Compound & Space group & Theory & Result \\
\hline
BaHf$_{15}$O$_{31}$ & P1, no. 1 & PBE0 & calculated bandgap 5.65 eV \\
ordered Hf$_{0.8}$Ti$_{0.2}$C & I4/m, no. 87 & r2SCAN & electron–phonon coupling constant times mean square phonon energy in r2SCAN 535 meV²; logarithmic average phonon frequency ω$_{log}$ 37.6 meV \\
Ca$_{4}$Ti$_{3}$SnSi$_{4}$O$_{20}$ & P$\bar{1}$, no. 2 & r2SCAN & lattice thermal conductivity along the most conductive direction at room temperature (BTE, r2SCAN) 2.66 W/(m·K) \\
Cd$_{4}$Al$_{6}$O$_{12}$S & I$\bar{4}$3m, no. 217 & r2SCAN & calculated bandgap 3.37 eV \\